Calculated properties

* CO on Co/Si-terminated CoSi2(110): rev-vdW-DF2 shortest C–Co bond length between adsorbate and surface 1.77 Å, r(C–O) within the adsorbate 1.15 Å
* CHCH2OH adsorbed on Co(0001): rev-vdW-DF2 shortest C–Co bond length between adsorbate and surface 1.94 Å, shortest H–Co bond length between adsorbate and surface 1.83 Å, shortest O–Co bond length between adsorbate and surface 2.20 Å, longest C–H bond in the adsorbed species 1.16 Å, d_C–C of the adsorbed species 1.51 Å, r(C–O) within the adsorbate 1.46 Å